Relaxed structures from a DFT study of the reaction N-Zr(C5H5)(NMe2)2* + N2H4 → N-Zr(C5H5)(NMe2)(NHNH2)* + HNMe2 (co-reactant's ligand exchange; following N-H* + ZrCp(NMe2)3 → N-Zr(C5H5)(NMe2)2* + HNMe2; the grafted Zr is bonded to one NH of the surface) on β-Si3N4(0001) with 6.0 NH2 and 6.0 NH per nm²

They can include metastable forms, forms that only their symmetry keeps from distorting, and reference structures, such as a clean host or a free molecule. Many lattices were held, and may come from another functional. Learned potentials proposed many of the starting structures, and made any amorphous part.

A slab (9 C, 65 H, 73 N, 45 Si and 1 Zr atoms), relaxed in r2SCAN+rVV10 with the first 60 atoms held:
193
Lattice="13.1581 0 0 -6.5791 11.3953 0 0 0 27.5" pbc="T T F"
H 10.907 0.976 6
H 6.859 1.361 6
H 1.971 1.461 6
H 4.328 4.775 6
H 0.28 5.159 6
H 8.55 5.26 6
H -2.251 8.573 6
H 6.859 8.958 6
H 1.971 9.058 6
H 4.546 1.866 6.36
H -0.657 2.727 6.36
H 9.268 3.005 6.359
H -2.033 5.664 6.36
H 5.922 6.525 6.36
H 2.69 6.803 6.359
H 4.546 9.463 6.36
H -0.657 10.323 6.36
H -3.89 10.602 6.359
N 8.772 0 7.197
Si 10.487 0.212 7.197
Si 7.731 1.378 7.197
Si 1.52 2.207 7.197
N -0.203 2.392 7.197
N 4.609 2.426 7.197
N 8.752 2.779 7.197
N 2.193 3.798 7.197
Si 3.908 4.011 7.197
Si 1.152 5.177 7.197
Si 8.099 6.006 7.197
N -1.97 6.225 7.197
N 6.376 6.19 7.197
N 2.173 6.577 7.197
N -4.386 7.597 7.197
Si -2.672 7.809 7.197
Si 7.731 8.975 7.197
Si 1.52 9.804 7.197
N -0.203 9.989 7.197
N 4.609 10.023 7.197
N -4.406 10.375 7.197
N 4.386 0 8.649
N 10.985 1.02 8.649
N 1.97 1.372 8.649
N 6.782 1.406 8.649
Si 5.059 1.591 8.649
Si -1.152 2.42 8.649
Si 9.251 3.586 8.649
N -2.193 3.798 8.649
N 4.406 4.818 8.649
N 0.203 5.205 8.649
N 8.549 5.171 8.649
Si -1.52 5.39 8.649
Si 5.427 6.218 8.649
Si 2.672 7.384 8.649
N 4.386 7.597 8.649
N -2.173 8.617 8.649
N 1.97 8.969 8.649
N 6.782 9.003 8.649
Si 5.059 9.188 8.649
Si -1.152 10.017 8.649
Si -3.908 11.183 8.649
N 8.773 0.001 10.135
Si 10.495 0.203 10.103
Si 7.738 1.39 10.101
Si 1.506 2.211 10.101
N -0.22 2.395 10.096
N 4.615 2.412 10.091
N 8.76 2.792 10.095
N 2.191 3.801 10.133
Si 3.912 3.999 10.101
Si 1.155 5.192 10.115
Si 8.083 6.007 10.1
N -1.96 6.21 10.095
N 6.36 6.193 10.09
N 2.181 6.591 10.095
N -4.386 7.596 10.134
Si -2.665 7.794 10.099
Si 7.737 8.988 10.102
Si 1.507 9.804 10.101
N -0.218 9.988 10.092
N 4.618 10.013 10.093
N -4.401 10.39 10.094
Si 5.068 1.578 11.548
Si 5.41 6.212 11.546
Si -1.165 10.002 11.549
N 10.997 1.005 11.558
N 1.949 1.379 11.554
N 6.791 1.418 11.556
Si -1.158 2.415 11.56
Si 9.247 3.604 11.555
N 4.421 4.797 11.553
N 0.223 5.234 11.581
N 8.522 5.173 11.556
Si -1.496 5.39 11.559
Si 2.667 7.398 11.558
N 4.384 7.602 11.636
N -2.166 8.595 11.552
N 1.95 8.972 11.556
N 6.793 9.022 11.555
Si 5.074 9.186 11.553
Si -3.919 11.2 11.555
N -2.197 11.387 11.64
N -2.192 3.803 11.651
N -0.151 2.435 12.944
N 4.543 2.427 12.927
N 8.764 2.715 12.934
N -2.055 6.246 12.937
N 6.412 6.247 12.925
N 2.201 6.521 12.943
N -0.155 10.025 12.928
N 4.56 10.047 12.937
N -4.412 10.328 12.938
Si 10.478 0.226 13.016
Si 7.725 1.36 13.013
Si 1.549 2.221 13.018
Si 3.908 4.014 13.012
Si 8.099 6.015 13.011
Si -2.7 7.833 13.011
Si 7.714 8.968 13.023
Si 1.54 9.807 13.016
Si 1.148 5.174 13.077
N 8.775 0 13.182
N 2.206 3.808 13.184
N 8.76 7.601 13.187
H 4.087 1.801 13.595
H 9.529 2.658 13.608
H -0.485 3.117 13.627
H -2.541 5.602 13.566
H 2.95 6.51 13.635
H 6.075 6.929 13.605
H 4.14 9.411 13.615
H -3.655 10.286 13.621
H -0.499 10.713 13.597
H -0.626 5.823 14.242
N 10.928 1.128 14.427
N 6.726 1.311 14.434
N 2.121 1.402 14.428
N 4.449 4.858 14.419
H 5.438 5.084 14.415
N 8.631 5.149 14.403
N -2.248 8.76 14.397
N 6.715 8.896 14.43
N 2.089 8.971 14.422
H 11.919 1.315 14.524
H 6.009 2.028 14.472
H 8.327 4.186 14.475
N 0.172 5.224 14.487
H -1.26 8.95 14.509
H 1.776 0.462 14.576
H 1.75 8.027 14.564
H 6.049 9.642 14.573
H 1.971 1.986 15.248
H 10.546 0.745 15.284
H 7.271 1.312 15.291
H 4.205 4.372 15.275
H 8.534 5.635 15.285
H -2.666 8.48 15.275
H 7.205 8.663 15.285
H 2.079 9.507 15.281
H -2.491 6.363 15.59
H -0.001 10.669 15.688
H 2.598 5.498 15.865
H 3.038 7.176 16.124
H 10.535 3.763 16.186
H 0.02 9.14 16.281
H -2.083 10.527 16.305
C -2.172 5.92 16.52
N -0.108 10.115 16.537
H -0.701 2.093 16.607
Zr 0.206 5.05 16.592
C 2.715 6.264 16.647
H 0.759 1.104 16.738
C -2.237 4.539 16.837
N 1.042 3.184 17.073
N -1.446 10.249 17.051
C 0.238 1.98 17.158
H 2.893 2.184 17.342
H 3.552 5.938 17.288
N 1.484 6.437 17.387
C -1.582 6.601 17.605
H -1.402 7.669 17.66
H -1.429 11.004 17.728
C 2.289 2.994 17.789
H 2.895 3.903 17.78
H 1.864 8.447 17.917
C -1.692 4.372 18.133
H -0.01 1.725 18.203
C 1.59 7.484 18.374
C -1.278 5.64 18.601
H -1.591 3.438 18.666
H 2.12 2.719 18.843
H 0.644 7.624 18.898
H 2.363 7.245 19.122
H -0.804 5.836 19.553

A slab (9 C, 61 H, 71 N, 45 Si and 1 Zr atoms), relaxed in r2SCAN+rVV10 with the first 60 atoms held:
187
Lattice="13.1581 0 0 -6.5791 11.3953 0 0 0 27.5" pbc="T T F"
H 10.907 0.976 6
H 6.859 1.361 6
H 1.971 1.461 6
H 4.328 4.775 6
H 0.28 5.159 6
H 8.55 5.26 6
H -2.251 8.573 6
H 6.859 8.958 6
H 1.971 9.058 6
H 4.546 1.866 6.36
H -0.657 2.727 6.36
H 9.269 3.005 6.359
H -2.033 5.664 6.36
H 5.922 6.525 6.36
H 2.689 6.803 6.359
H 4.546 9.463 6.36
H -0.657 10.323 6.36
H -3.89 10.602 6.359
N 8.772 0 7.197
Si 10.487 0.212 7.197
Si 7.731 1.379 7.197
Si 1.52 2.207 7.197
N -0.203 2.392 7.197
N 4.609 2.426 7.197
N 8.752 2.779 7.197
N 2.193 3.798 7.197
Si 3.908 4.011 7.197
Si 1.152 5.177 7.197
Si 8.099 6.006 7.197
N -1.97 6.225 7.197
N 6.376 6.191 7.197
N 2.173 6.577 7.197
N -4.386 7.597 7.197
Si -2.672 7.809 7.197
Si 7.731 8.975 7.197
Si 1.52 9.804 7.197
N -0.203 9.989 7.197
N 4.609 10.023 7.197
N -4.406 10.375 7.197
N 4.386 0 8.649
N 10.985 1.02 8.649
N 1.97 1.372 8.649
N 6.783 1.406 8.649
Si 5.059 1.591 8.649
Si -1.152 2.42 8.649
Si 9.251 3.586 8.649
N -2.193 3.799 8.649
N 4.406 4.818 8.649
N 0.203 5.205 8.649
N 8.549 5.171 8.649
Si -1.52 5.389 8.649
Si 5.427 6.218 8.649
Si 2.672 7.384 8.649
N 4.386 7.597 8.649
N -2.173 8.617 8.649
N 1.97 8.969 8.649
N 6.782 9.003 8.649
Si 5.059 9.188 8.649
Si -1.152 10.017 8.649
Si -3.908 11.183 8.649
N 8.774 0 10.134
Si 10.495 0.202 10.101
Si 7.738 1.39 10.101
Si 1.506 2.21 10.101
N -0.22 2.395 10.096
N 4.615 2.412 10.09
N 8.76 2.792 10.094
N 2.191 3.801 10.134
Si 3.912 3.998 10.1
Si 1.156 5.192 10.114
Si 8.084 6.007 10.099
N -1.96 6.21 10.095
N 6.361 6.193 10.09
N 2.18 6.592 10.096
N -4.386 7.597 10.134
Si -2.665 7.794 10.099
Si 7.737 8.988 10.102
Si 1.506 9.804 10.102
N -0.218 9.987 10.093
N 4.618 10.013 10.093
N -4.402 10.39 10.093
Si 5.07 1.578 11.547
Si 5.411 6.212 11.545
N 10.995 1.004 11.558
N 1.948 1.38 11.554
N 6.792 1.417 11.552
Si -1.159 2.413 11.56
Si 9.246 3.602 11.554
N 4.42 4.799 11.551
N 0.223 5.232 11.581
N 8.525 5.174 11.555
Si -1.496 5.389 11.558
Si 2.666 7.398 11.558
N 4.384 7.601 11.637
N -2.166 8.595 11.553
N 1.95 8.972 11.557
N 6.793 9.023 11.556
Si 5.074 9.185 11.553
Si -1.166 10.003 11.551
Si -3.918 11.202 11.554
N -2.198 11.388 11.637
N -2.192 3.802 11.653
N -0.15 2.435 12.943
N 4.543 2.429 12.922
N 8.759 2.714 12.932
N -2.051 6.246 12.937
N 6.416 6.25 12.922
N 2.197 6.523 12.945
N -0.162 10.02 12.933
N 4.554 10.045 12.937
N -4.411 10.329 12.938
Si 10.471 0.223 13.013
Si 7.718 1.358 13.015
Si 1.55 2.221 13.019
Si 3.91 4.014 13.01
Si 8.102 6.017 13.009
Si -2.694 7.835 13.014
Si 7.717 8.97 13.021
Si 1.53 9.804 13.017
Si 1.148 5.173 13.075
N 2.206 3.809 13.188
N 8.764 7.603 13.19
N 2.19 11.393 13.183
H 4.106 1.802 13.6
H 9.519 2.659 13.611
H -0.488 3.114 13.626
H -2.539 5.604 13.566
H 2.943 6.516 13.64
H 6.078 6.934 13.601
H 4.136 9.409 13.617
H -3.651 10.289 13.619
H -0.502 10.7 13.614
H -0.626 5.827 14.24
N 10.931 1.124 14.423
N 6.713 1.295 14.417
N 2.124 1.406 14.428
N 4.464 4.855 14.414
H 5.452 5.084 14.388
N 8.633 5.148 14.403
N -2.251 8.754 14.406
N 6.714 8.896 14.427
N 2.068 8.968 14.434
H 11.925 1.303 14.508
H 6.02 2.023 14.526
H 8.324 4.186 14.469
N 0.168 5.222 14.487
H 1.801 0.459 14.576
H 1.7 8.033 14.568
H -1.272 8.954 14.56
H 6.044 9.64 14.565
H 10.561 0.73 15.28
H 7.199 1.105 15.283
H 1.983 1.984 15.252
H 4.248 4.354 15.268
H 8.52 5.633 15.284
H -2.734 8.527 15.264
H 7.202 8.668 15.284
H 1.978 9.515 15.281
H -2.478 6.387 15.591
H 2.586 5.365 15.878
H 3.051 7.047 16.057
H 10.475 3.806 16.244
H -0.793 2.154 16.539
C -2.163 5.952 16.525
H 0.621 1.1 16.647
Zr 0.198 5.032 16.585
C 2.729 6.162 16.625
C -2.263 4.581 16.873
C 0.131 1.979 17.098
N 0.984 3.15 17.072
H 3.572 5.849 17.264
H 2.783 2.077 17.405
N 1.514 6.38 17.38
C -1.537 6.632 17.59
H -1.29 7.685 17.61
C 2.194 2.906 17.833
H 1.892 8.415 17.787
H 2.832 3.793 17.854
H -0.145 1.694 18.13
C -1.707 4.423 18.166
C 1.641 7.473 18.304
C -1.252 5.685 18.604
H -1.623 3.495 18.714
H 1.971 2.631 18.879
H 0.716 7.628 18.862
H 2.447 7.288 19.033
H -0.756 5.885 19.544

A slab (9 C, 61 H, 71 N, 45 Si and 1 Zr atoms), relaxed in r2SCAN+rVV10 with the first 60 atoms held:
187
Lattice="13.1581 0 0 -6.5791 11.3953 0 0 0 27.5" pbc="T T F"
H 10.907 0.976 6
H 6.859 1.361 6
H 1.971 1.461 6
H 4.328 4.775 6
H 0.28 5.159 6
H 8.55 5.26 6
H -2.251 8.573 6
H 6.859 8.958 6
H 1.971 9.058 6
H 4.546 1.866 6.36
H -0.657 2.727 6.36
H 9.268 3.005 6.359
H -2.033 5.664 6.36
H 5.922 6.525 6.36
H 2.69 6.803 6.359
H 4.546 9.463 6.36
H -0.657 10.323 6.36
H -3.89 10.602 6.359
N 8.772 0 7.197
Si 10.487 0.212 7.197
Si 7.731 1.378 7.197
Si 1.52 2.207 7.197
N -0.203 2.392 7.197
N 4.609 2.426 7.197
N 8.752 2.779 7.197
N 2.193 3.798 7.197
Si 3.908 4.011 7.197
Si 1.152 5.177 7.197
Si 8.099 6.006 7.197
N -1.97 6.225 7.197
N 6.376 6.19 7.197
N 2.173 6.577 7.197
N -4.386 7.597 7.197
Si -2.672 7.809 7.197
Si 7.731 8.975 7.197
Si 1.52 9.804 7.197
N -0.203 9.989 7.197
N 4.609 10.023 7.197
N -4.406 10.375 7.197
N 4.386 0 8.649
N 10.985 1.02 8.649
N 1.97 1.372 8.649
N 6.782 1.406 8.649
Si 5.059 1.591 8.649
Si -1.152 2.42 8.649
Si 9.251 3.586 8.649
N -2.193 3.798 8.649
N 4.406 4.818 8.649
N 0.203 5.205 8.649
N 8.549 5.171 8.649
Si -1.52 5.39 8.649
Si 5.427 6.218 8.649
Si 2.672 7.384 8.649
N 4.386 7.597 8.649
N -2.173 8.617 8.649
N 1.97 8.969 8.649
N 6.782 9.003 8.649
Si 5.059 9.188 8.649
Si -1.152 10.017 8.649
Si -3.908 11.183 8.649
N 8.772 0 10.129
Si 10.493 0.2 10.097
Si 7.738 1.391 10.1
Si 1.505 2.209 10.1
N -0.22 2.395 10.095
N 4.613 2.413 10.093
N 8.76 2.793 10.095
N 2.189 3.799 10.133
Si 3.909 4 10.102
Si 1.154 5.19 10.115
Si 8.085 6.008 10.101
N -1.96 6.211 10.097
N 6.361 6.188 10.095
N 2.179 6.589 10.092
N -4.384 7.597 10.132
Si -2.663 7.797 10.102
Si 7.74 8.988 10.101
Si 1.504 9.805 10.096
N -0.221 9.991 10.096
N 4.618 10.011 10.091
N -4.398 10.39 10.096
N 10.993 1.005 11.548
N 1.954 8.971 11.543
Si 5.076 9.18 11.548
N 1.947 1.377 11.554
N 6.791 1.424 11.553
Si 5.072 1.594 11.556
Si -1.163 2.411 11.555
Si 9.245 3.604 11.555
N 4.408 4.799 11.553
N 0.219 5.23 11.582
N 8.531 5.176 11.556
Si -1.5 5.387 11.561
Si 5.414 6.2 11.556
Si 2.671 7.397 11.55
N 4.39 7.594 11.639
N -2.166 8.6 11.558
N 6.795 9.014 11.553
Si -1.163 10.008 11.559
Si -3.914 11.2 11.559
N 4.385 0.003 11.654
N -2.193 3.8 11.654
N -0.156 2.427 12.942
N 4.569 2.464 12.94
N 8.749 2.732 12.939
N -2.041 6.243 12.943
N 6.415 6.202 12.942
N 2.197 6.524 12.937
N -0.152 10.016 12.941
N 4.56 10.045 12.924
N -4.407 10.317 12.937
Si 10.473 0.218 12.998
Si 7.719 1.369 13.013
Si 1.543 2.218 13.016
Si 3.893 4.034 13.024
Si 8.108 6.005 13.017
Si -2.693 7.825 13.016
Si 7.716 8.958 13.019
Si 1.547 9.815 12.996
Si 1.143 5.179 13.075
N 8.769 0.01 13.161
N 2.189 3.804 13.182
N 8.763 7.594 13.183
H 4.148 1.827 13.617
H 9.516 2.66 13.609
H -0.493 3.108 13.623
H -2.514 5.612 13.594
H 2.976 6.46 13.594
H 6.068 6.871 13.63
H 4.121 9.416 13.6
H -3.65 10.269 13.621
H -0.477 10.716 13.612
H -0.601 5.858 14.308
N 10.927 1.113 14.396
N 6.722 1.288 14.423
N 2.111 1.376 14.405
N 4.292 4.934 14.435
N 8.684 5.174 14.428
H 1.896 8.007 14.431
N -2.242 8.73 14.419
N 6.709 8.888 14.421
N 2.168 8.98 14.37
H 11.915 1.305 14.492
N 0.207 5.255 14.517
H -1.257 8.953 14.496
H 6.027 9.625 14.541
H 1.835 0.421 14.578
H 6.051 2.034 14.56
H 8.353 4.227 14.564
H 5.25 5.134 14.676
H 2.245 1.92 15.243
H 3.686 4.787 15.233
H 10.524 0.799 15.269
H 7.221 1.076 15.277
H 8.605 5.718 15.278
H -2.598 8.346 15.286
H 7.199 8.688 15.283
H 2.054 9.463 15.251
H 10.971 3.386 15.418
H 1.281 7.316 16.136
H -0.002 8.518 16.238
H -0.107 1.891 16.254
C -1.72 3.435 16.391
Zr 0.258 4.973 16.595
C -0.624 2.648 16.833
H 3.772 3.165 16.794
C 0.564 7.78 16.826
H 2.153 2.494 17.068
N 2.248 4.6 17.159
H 4.125 5.589 17.251
C 2.837 3.292 17.367
C -2.071 4.309 17.438
H -2.855 5.053 17.396
N -0.293 6.776 17.416
H 2.731 6.614 17.599
H 1.153 8.324 17.584
C 3.13 5.607 17.727
H -1.874 8.128 17.769
C -0.323 3.027 18.167
C -1.257 7.383 18.299
H 3.088 3.123 18.429
C -1.207 4.058 18.535
H -1.923 6.638 18.733
H 0.468 2.622 18.782
H 3.287 5.442 18.805
H -0.762 7.916 19.127
H -1.206 4.579 19.483

A slab (9 C, 61 H, 71 N, 45 Si and 1 Zr atoms), relaxed in r2SCAN+rVV10 with the first 60 atoms held:
187
Lattice="13.1581 0 0 -6.5791 11.3953 0 0 0 27.5" pbc="T T F"
H 10.907 0.976 6
H 6.859 1.361 6
H 1.971 1.461 6
H 4.328 4.775 6
H 0.28 5.159 6
H 8.55 5.26 6
H -2.251 8.573 6
H 6.859 8.958 6
H 1.971 9.058 6
H 4.546 1.866 6.36
H -0.657 2.727 6.36
H 9.268 3.005 6.359
H -2.033 5.664 6.36
H 5.922 6.525 6.36
H 2.69 6.803 6.359
H 4.546 9.463 6.36
H -0.657 10.323 6.36
H -3.89 10.602 6.359
N 8.772 0 7.197
Si 10.487 0.212 7.197
Si 7.731 1.378 7.197
Si 1.52 2.207 7.197
N -0.203 2.392 7.197
N 4.609 2.426 7.197
N 8.752 2.779 7.197
N 2.193 3.798 7.197
Si 3.908 4.011 7.197
Si 1.152 5.177 7.197
Si 8.099 6.006 7.197
N -1.97 6.225 7.197
N 6.376 6.19 7.197
N 2.173 6.577 7.197
N -4.386 7.597 7.197
Si -2.672 7.809 7.197
Si 7.731 8.975 7.197
Si 1.52 9.804 7.197
N -0.203 9.989 7.197
N 4.609 10.023 7.197
N -4.406 10.375 7.197
N 4.386 0 8.649
N 10.985 1.02 8.649
N 1.97 1.372 8.649
N 6.782 1.406 8.649
Si 5.059 1.591 8.649
Si -1.152 2.42 8.649
Si 9.251 3.586 8.649
N -2.193 3.798 8.649
N 4.406 4.818 8.649
N 0.203 5.205 8.649
N 8.549 5.171 8.649
Si -1.52 5.39 8.649
Si 5.427 6.218 8.649
Si 2.672 7.384 8.649
N 4.386 7.597 8.649
N -2.173 8.617 8.649
N 1.97 8.969 8.649
N 6.782 9.003 8.649
Si 5.059 9.188 8.649
Si -1.152 10.017 8.649
Si -3.908 11.183 8.649
N 8.773 0 10.135
Si 10.495 0.202 10.102
Si 7.738 1.39 10.101
Si 1.506 2.21 10.101
N -0.22 2.395 10.096
N 4.615 2.412 10.091
N 8.761 2.792 10.094
N 2.191 3.801 10.133
Si 3.912 3.998 10.101
Si 1.155 5.192 10.114
Si 8.084 6.007 10.099
N -1.96 6.21 10.095
N 6.361 6.194 10.09
N 2.18 6.591 10.096
N -4.386 7.597 10.135
Si -2.664 7.795 10.1
Si 7.737 8.988 10.102
Si 1.506 9.804 10.102
N -0.218 9.987 10.093
N 4.618 10.013 10.094
N -4.402 10.39 10.093
Si 5.07 1.578 11.547
Si 5.411 6.213 11.545
N 10.995 1.004 11.559
N 1.948 1.379 11.554
N 6.792 1.418 11.553
Si -1.159 2.413 11.56
Si 9.246 3.602 11.554
N 4.421 4.799 11.552
N 0.222 5.232 11.58
N 8.525 5.174 11.555
Si -1.497 5.388 11.558
Si 2.666 7.398 11.558
N 4.384 7.601 11.637
N -2.166 8.594 11.553
N 1.949 8.972 11.558
N 6.793 9.023 11.557
Si 5.073 9.186 11.554
Si -1.166 10.003 11.552
Si -3.918 11.201 11.554
N -2.198 11.388 11.636
N -2.192 3.802 11.653
N -0.149 2.434 12.943
N 4.545 2.429 12.922
N 8.76 2.713 12.931
N -2.052 6.245 12.938
N 6.416 6.251 12.922
N 2.198 6.522 12.945
N -0.162 10.021 12.933
N 4.554 10.045 12.938
N -4.409 10.329 12.938
Si 10.471 0.223 13.014
Si 7.718 1.358 13.015
Si 1.551 2.22 13.018
Si 3.911 4.013 13.01
Si 8.102 6.017 13.009
Si -2.693 7.834 13.015
Si 7.718 8.969 13.022
Si 1.529 9.805 13.017
Si 1.149 5.171 13.073
N 2.207 3.808 13.186
N 8.765 7.603 13.191
N 2.19 11.392 13.184
H 4.106 1.802 13.6
H 9.52 2.659 13.61
H -0.485 3.117 13.624
H -2.542 5.602 13.565
H 2.945 6.512 13.638
H 6.078 6.935 13.601
H 4.136 9.409 13.618
H -3.65 10.29 13.619
H -0.503 10.699 13.616
H -0.629 5.812 14.24
N 10.929 1.126 14.423
N 6.714 1.297 14.419
N 2.125 1.404 14.426
N 4.461 4.858 14.414
H 5.45 5.085 14.39
N 8.632 5.147 14.402
N -2.247 8.752 14.407
N 6.716 8.898 14.428
N 2.064 8.965 14.434
H 11.923 1.309 14.506
H 6.022 2.027 14.526
H 8.322 4.185 14.469
N 0.169 5.212 14.485
H 1.801 0.457 14.573
H 1.698 8.028 14.557
H -1.267 8.946 14.562
H 6.049 9.645 14.566
H 10.561 0.734 15.282
H 7.206 1.115 15.284
H 1.981 1.981 15.25
H 4.242 4.359 15.269
H 8.524 5.632 15.284
H -2.729 8.521 15.264
H 7.204 8.671 15.285
H 1.96 9.506 15.284
H -2.465 6.388 15.586
H 2.567 5.358 15.869
H 3.022 7.043 16.047
H 10.487 3.79 16.168
H -0.758 2.1 16.531
C -2.162 5.929 16.513
Zr 0.201 5.004 16.581
C 2.711 6.155 16.617
H 0.672 1.068 16.661
C -2.262 4.55 16.823
C 0.165 1.944 17.098
N 1 3.128 17.069
H 3.562 5.845 17.246
H 2.809 2.074 17.404
N 1.501 6.361 17.383
C -1.548 6.583 17.601
H -1.305 7.636 17.651
C 2.214 2.9 17.83
H 2.844 3.792 17.844
H 1.835 8.405 17.783
H -0.115 1.665 18.13
C -1.719 4.359 18.116
C 1.62 7.457 18.305
H -1.638 3.417 18.641
C -1.269 5.611 18.592
H 1.997 2.629 18.877
H 0.702 7.588 18.88
H 2.444 7.293 19.018
H -0.782 5.786 19.542

A slab (7 C, 58 H, 72 N, 45 Si and 1 Zr atoms), relaxed in r2SCAN+rVV10 with the first 60 atoms held:
183
Lattice="13.1581 0 0 -6.5791 11.3953 0 0 0 27.5" pbc="T T F"
H 10.907 0.976 6
H 6.859 1.361 6
H 1.971 1.461 6
H 4.328 4.775 6
H 0.28 5.159 6
H 8.55 5.26 6
H -2.251 8.573 6
H 6.859 8.958 6
H 1.971 9.058 6
H 4.546 1.866 6.36
H -0.657 2.727 6.36
H 9.269 3.005 6.359
H -2.033 5.664 6.36
H 5.922 6.525 6.36
H 2.689 6.803 6.359
H 4.546 9.463 6.36
H -0.657 10.323 6.36
H -3.89 10.602 6.359
N 8.772 0 7.197
Si 10.487 0.212 7.197
Si 7.731 1.379 7.197
Si 1.52 2.207 7.197
N -0.203 2.392 7.197
N 4.609 2.426 7.197
N 8.752 2.779 7.197
N 2.193 3.798 7.197
Si 3.908 4.011 7.197
Si 1.152 5.177 7.197
Si 8.099 6.006 7.197
N -1.97 6.225 7.197
N 6.376 6.191 7.197
N 2.173 6.577 7.197
N -4.386 7.597 7.197
Si -2.672 7.809 7.197
Si 7.731 8.975 7.197
Si 1.52 9.804 7.197
N -0.203 9.989 7.197
N 4.609 10.023 7.197
N -4.406 10.375 7.197
N 4.386 0 8.649
N 10.985 1.02 8.649
N 1.97 1.372 8.649
N 6.783 1.406 8.649
Si 5.059 1.591 8.649
Si -1.152 2.42 8.649
Si 9.251 3.586 8.649
N -2.193 3.799 8.649
N 4.406 4.818 8.649
N 0.203 5.205 8.649
N 8.549 5.171 8.649
Si -1.52 5.389 8.649
Si 5.427 6.218 8.649
Si 2.672 7.384 8.649
N 4.386 7.597 8.649
N -2.173 8.617 8.649
N 1.97 8.969 8.649
N 6.782 9.003 8.649
Si 5.059 9.188 8.649
Si -1.152 10.017 8.649
Si -3.908 11.183 8.649
N 8.773 0 10.132
Si 10.494 0.201 10.1
Si 7.738 1.39 10.102
Si 1.506 2.209 10.102
N -0.22 2.393 10.096
N 4.617 2.413 10.094
N 8.759 2.792 10.095
N 2.192 3.799 10.129
Si 3.913 3.999 10.101
Si 1.156 5.188 10.107
Si 8.086 6.007 10.101
N -1.962 6.21 10.096
N 6.362 6.192 10.093
N 2.18 6.589 10.09
N -4.385 7.597 10.132
Si -2.664 7.796 10.101
Si 7.738 8.988 10.101
Si 1.505 9.805 10.1
N -0.219 9.989 10.094
N 4.617 10.01 10.093
N -4.399 10.389 10.094
Si 2.667 7.397 11.548
N 4.383 0 11.646
N 10.993 1.003 11.555
N 1.951 1.377 11.554
N 6.793 1.419 11.555
Si 5.073 1.587 11.557
Si -1.16 2.412 11.56
Si 9.246 3.6 11.557
N 4.418 4.8 11.552
N 0.217 5.223 11.565
N 8.529 5.174 11.557
Si -1.501 5.387 11.559
Si 5.417 6.206 11.552
N 4.386 7.596 11.642
N -2.166 8.598 11.554
N 1.951 8.97 11.552
N 6.793 9.018 11.555
Si 5.073 9.182 11.552
Si -1.166 10.007 11.554
Si -3.916 11.201 11.556
N -2.194 3.8 11.652
N -0.152 2.429 12.942
N 4.569 2.45 12.942
N 8.755 2.721 12.939
N -2.035 6.248 12.944
N 6.419 6.224 12.936
N 2.184 6.52 12.926
N -0.161 10.02 12.935
N 4.554 10.043 12.934
N -4.41 10.326 12.938
Si 10.469 0.221 13.009
Si 7.721 1.361 13.017
Si 1.547 2.211 13.022
Si 3.903 4.023 13.013
Si 1.148 5.157 13.044
Si 8.111 6.011 13.015
Si -2.69 7.831 13.017
Si 7.72 8.965 13.018
Si 1.532 9.803 13.01
N 2.205 3.799 13.162
N 8.766 7.6 13.184
N 2.188 11.39 13.178
H 4.125 1.825 13.619
H 9.52 2.661 13.614
H -0.484 3.106 13.63
H -2.505 5.613 13.593
H 2.965 6.463 13.578
H 6.082 6.908 13.615
H 4.141 9.409 13.619
H -3.652 10.282 13.621
H -0.489 10.716 13.608
H -0.585 5.786 14.326
N 10.917 1.129 14.407
N 6.721 1.285 14.425
N 2.115 1.402 14.434
N 4.353 4.92 14.428
N 8.675 5.175 14.426
N -2.251 8.755 14.406
N 6.714 8.893 14.426
N 2.069 8.957 14.43
H 11.904 1.33 14.501
H 6.03 2.013 14.547
H 8.373 4.214 14.529
H 5.345 5.096 14.529
N 0.211 5.163 14.481
H 1.698 8.018 14.532
H -1.273 8.983 14.521
H 1.804 0.45 14.572
H 6.058 9.654 14.552
H 10.533 0.777 15.275
H 7.218 1.093 15.284
H 1.952 1.972 15.264
H 3.958 4.529 15.283
H 8.545 5.694 15.286
H -2.679 8.475 15.278
H 7.226 8.707 15.28
H 1.917 9.499 15.273
H 3.231 6.529 15.567
H -2.172 6.317 15.927
H -1.019 2.75 16.176
H -0.088 1.263 16.406
N 2.59 6.463 16.361
Zr 0.755 5.07 16.511
H -0.313 8.123 16.643
C -0.302 2.255 16.841
C -1.534 6.266 16.799
H 2.631 7.305 16.929
N 0.907 3.036 16.979
N 2.749 5.237 17.077
C -0.55 7.209 17.173
H 2.075 1.344 17.469
H -2.125 4.323 17.709
C -1.5 5.205 17.731
H -0.807 2.08 17.81
C 1.852 2.36 17.838
H 3.506 5.256 17.752
H 2.793 2.911 17.882
C 0.089 6.729 18.344
C -0.496 5.489 18.688
H 1.47 2.242 18.868
H 0.891 7.218 18.882
H -0.215 4.86 19.521
